Calculated properties

WC predicts that gamma-Si$_3$N$_4$ has an energy difference ΔE with respect to the P63/m phase of 31.22 meV per atom.
MS2 predicts that γ-Ge3N4 (Fd-3m) (remark: doubtful: it includes the strain energy of another functional's geometry) has an energy difference ΔE with respect to the P63/m phase of 111.6 meV per atom.